Computed values

Crystal; Space group; Case; Theory; Remark; Substitutional energy [eV]
Al₅Ni₂La; Immm; Mn substitutional on Ni, 1 out of 8; r2SCAN; -; 1.7
Pt₃Ru₂; R3̄m; Pd substitutional on Pt (next to 12 Pt), 1 out of 21; PET-OMAD-S (machine-learned potential); -; -0.1
Ti₂SbS; R3m; Ge substitutional on Sb, 1 out of 16; PBEsol; -; 0.0
Sc₄Ge₂N; I4/mmm; C substitutional on N, 1 out of 5; PBEsol; -; 2.5
Al₃TaLaSr₃O₁₂; Amm2; Sn substitutional on Al (site 2 of 2), 1 out of 6; r²SCAN+SOC; -; 2.3
MoHfSb₄; Cm; Sn substitutional on Sb (next to 3 Hf and 2 Mo), 1 out of 32; HSE06; -; 0.6
Sn₇CdO₈; P4mm; Sb substitutional on Sn (site 1 of 7), 1 out of 14; BEEF-vdW; doubtful: it includes the strain energy of another functional's geometry; 1.0
Sn₂PbBaO₆; Pmm2; La substitutional on Ba, 1 out of 4; vdW-DF2; doubtful: it includes the strain energy of another functional's geometry; -2.1
La2Cu2O5; Pbam; V substituting for La, 1 in 8; HSE06; doubtful: it includes the strain energy of another functional's geometry; 2.7
Al₄CuNi₃; Pmmm; Ge substitutional on Al (next to 8 Ni), 1 out of 16; PBEsol; -; 1.0
NbTe₅; Cmcm; Sb substitutional on Nb, 1 out of 6; TM; doubtful: it includes the strain energy of another functional's geometry; 2.2
α-Pt₂Si; -; Ag substitutional on Si, 1 out of 8; PBEsol; doubtful; 3.3